Simulation summary

N in an interstitial site at the commensurate IrAl(110)/low-quartz SiO2(0001) interface with O termination on the SiO2 side, one impurity atom per 1.27 nm², near-coincidence match of 10:6 surface cells, in-plane rotation 0°, misfit accommodated by straining SiO2 1.4% and -0.6% by RPBE (remark: not checked against measurements; an idealized interface, with no sites tried inside the SiO2; the partner has distorted) → segregation energy of the most favorable segregation site, with respect to an interstitial site in bulk IrAl (negative for binding) -3.04 eV